Calculated properties

the gas-phase oxygen transfer Rh(EtCp) + N2O → RhO(EtCp) + N2 | PBE0-D3(BJ)//ωB97X-D3(BJ) (remark: the same calculation in ωB97M-V missed its lab check on activation energies; spin-contaminated; part of the path wasn't followed, so the barrier may be higher; a far lower saddle may exist) | enthalpy barrier at 298 K for the singlet channel relative to the free reactants -0.5 kJ mol⁻¹